Computed values

At the r2SCAN+rVV10 level, CsPd$_{2}$F$_{5}$ (Imma) shows a net spin moment of 0.00 μ_B/atom.
According to HSEsol, Rb$_{2}$Hg$_{2}$PdCl$_{8}$ (C2/m) has a net spin moment of 0.00 μ_B/atom.
At the r²SCAN level, LiLa$_{2}$MoO$_{6}$ (P2$_{1}$/c) shows a net spin moment of 0.10 μ_B/atom.
According to r2SCAN+U, LiMnWCl$_{6}$ (P312) (remark: the magnetic order is undecided) has a net spin moment of 0.00 μ_B/atom.
At the GGA-PBE level, La$_{2}$Pd$_{2}$Pb (P4/mbm) shows a net spin moment of 0.00 μ_B/atom.
According to r2SCAN+rVV10, BaV$_{3}$S$_{6}$I$_{2}$ (P321) (remark: the magnetic order is undecided) has a net spin moment of 0.25 μ_B/atom.
At the r²SCAN level, lithium thioantimonate (P$\bar{4}$2$_{1}$c) shows a net spin moment of 0.00 μ_B/atom.
According to GGA-PBE, RbAgHfTe3 (P21/m) has a net spin moment of 0.00 μ_B/atom.
At the r²SCAN level, CoRhSe4 (P2/m) shows a net spin moment of 0.29 μ_B/atom.
At the r2SCAN+rVV10 level, RbGd2GaS5 (I4/mcm) shows a net spin moment of 0.00 μ_B/atom.
According to r²SCAN, LaAuGa (P-6m2) has a net spin moment of 0.00 μ_B/atom.
At the r2SCAN+rVV10 level, KTh$_{2}$SbSe$_{3}$ (Cc) shows a net spin moment of 0.00 μ_B/atom.